Within r2SCAN, Cs$_2$Li$_2$HfS$_4$ in C2/m, #12 is found to have a mean Bader charge (Cs) of 0.79 e, a mean Bader charge (Li) of 0.87 e, a mean Bader charge (Hf) of 2.29 e and a mean Bader charge (S) of -1.40 e.
Ba2SrGa2Si2 in Immm was studied in r2SCAN, where its mean Bader charge (Ba) equals 1.12 e, its mean Bader charge (Sr) equals 1.37 e, its mean Bader charge (Ga) equals -0.52 e and its mean Bader charge (Si) equals -1.29 e.
CsRbZnSn in P2$_1$/m, #11 was studied in r2SCAN, where its mean Bader charge (Cs) equals 0.67 e, its mean Bader charge (Rb) equals 0.71 e, its mean Bader charge (Zn) equals -0.26 e and its mean Bader charge (Sn) equals -1.12 e.
Within r2SCAN+rVV10, K2La2PaS6 in C2/m is found to have a mean Bader charge (K) of 0.82 e, a mean Bader charge (La) of 1.92 e, a mean Bader charge (Pa) of 2.24 e and a mean Bader charge (S) of -1.29 e.
La3ScO6 in R-3 was studied in r2SCAN, where its mean Bader charge (La) equals 2.10 e, its mean Bader charge (Sc) equals 2.09 e and its mean Bader charge (O) equals -1.40 e.
Pd$_5$Pt$_2$Au$_5$ in C2/m, #12 was studied in r2SCAN, where its mean Bader charge (Pd) equals 0.10 e, its mean Bader charge (Pt) equals -0.11 e and its mean Bader charge (Au) equals -0.05 e.
Within r2SCAN, Ba$_2$Pd$_4$Zn$_3$Sn in P$\bar{4}$m2, #115 is found to have a mean Bader charge (Ba) of 1.27 e, a mean Bader charge (Pd) of -0.80 e, a mean Bader charge (Zn) of 0.15 e and a mean Bader charge (Sn) of 0.22 e.
Sr$_2$RhPtZn$_6$ in Fm$\bar{3}$m, #225 was studied in r2SCAN, where its mean Bader charge (Sr) equals 1.43 e, its mean Bader charge (Rh) equals -1.17 e, its mean Bader charge (Pt) equals -1.50 e and its mean Bader charge (Zn) equals -0.03 e.
MgIn in R$\bar{3}$m, #166 was studied in r2SCAN, where its mean Bader charge (Mg) equals 1.40 e and its mean Bader charge (In) equals -1.40 e.
LaTcSi in P4/nmm was studied in r2SCAN, where its mean Bader charge (La) equals 1.26 e, its mean Bader charge (Tc) equals -0.67 e and its mean Bader charge (Si) equals -0.58 e.
Within r2SCAN+rVV10, (C$_4$H$_4$N$_2$)(C$_6$H$_2$O$_2$F$_4$) in P$\bar{1}$, #2 is found to have a mean Bader charge (C) of 0.59 e, a mean Bader charge (H) of 0.30 e, a mean Bader charge (O) of -1.21 e, a mean Bader charge (N) of -1.30 e and a mean Bader charge (F) of -0.68 e.
La$_2$Ti$_2$O$_7$ in C2/m, #12 was studied in r2SCAN, where its mean Bader charge (La) equals 2.22 e, its mean Bader charge (Ti) equals 2.25 e and its mean Bader charge (O) equals -1.28 e.
Within r2SCAN+rVV10, Ni2FeSe6 in C2/m is found to have a mean Bader charge (Ni) of 0.49 e, a mean Bader charge (Fe) of 0.86 e and a mean Bader charge (Se) of -0.31 e.
Within r2SCAN, Pt6AlGe in I-42m is found to have a mean Bader charge (Pt) of -0.52 e, a mean Bader charge (Al) of 2.19 e and a mean Bader charge (Ge) of 0.93 e.
CaBr$_2$·4H$_2$O in P$\bar{1}$, #2 was studied in r2SCAN+rVV10, where its mean Bader charge (Ca) equals 1.65 e, its mean Bader charge (O) equals -1.26 e, its mean Bader charge (H) equals 0.61 e and its mean Bader charge (Br) equals -0.74 e.
Within r2SCAN, K5IrO6 in C2/m is found to have a mean Bader charge (K) of 0.83 e, a mean Bader charge (Ir) of 2.38 e and a mean Bader charge (O) of -1.09 e.
AuZnAl in Fddd was studied in r2SCAN, where its mean Bader charge (Au) equals -2.28 e, its mean Bader charge (Zn) equals 0.44 e and its mean Bader charge (Al) equals 1.84 e.
Within r2SCAN, BaSi(BO$_3$)$_2$ in R$\bar{3}$, #148 is found to have a mean Bader charge (Ba) of 1.67 e, a mean Bader charge (Si) of 3.36 e, a mean Bader charge (B) of 2.42 e and a mean Bader charge (O) of -1.65 e.
Ca8MgRh2 in C2/m was studied in r2SCAN, where its mean Bader charge (Ca) equals 1.10 e, its mean Bader charge (Mg) equals -2.19 e and its mean Bader charge (Rh) equals -3.29 e.
MgIn$_{12}$Bi$_7$ in R$\bar{3}$, #148 was studied in r2SCAN+rVV10, where its mean Bader charge (Mg) equals 1.44 e, its mean Bader charge (In) equals 0.16 e and its mean Bader charge (Bi) equals -0.49 e.
CsAuTe3 in C2/c was studied in r2SCAN+rVV10, where its mean Bader charge (Cs) equals 0.78 e, its mean Bader charge (Au) equals -0.29 e and its mean Bader charge (Te) equals -0.16 e.
Within r2SCAN+rVV10, RbSH in R3m, #160 is found to have a mean Bader charge (Rb) of 0.82 e, a mean Bader charge (H) of -0.13 e and a mean Bader charge (S) of -0.69 e.
Ag$_2$P$_2$O$_5$F$_2$ in C2/c, #15 was studied in r2SCAN+rVV10, where its mean Bader charge (Ag) equals 0.77 e, its mean Bader charge (P) equals 3.87 e, its mean Bader charge (O) equals -1.52 e and its mean Bader charge (F) equals -0.84 e.
Within r2SCAN, Nd$_2$Mo$_4$O$_{15}$ in P$\bar{1}$, #2 is found to have a mean Bader charge (Nd) of 2.36 e, a mean Bader charge (Mo) of 2.78 e and a mean Bader charge (O) of -1.06 e.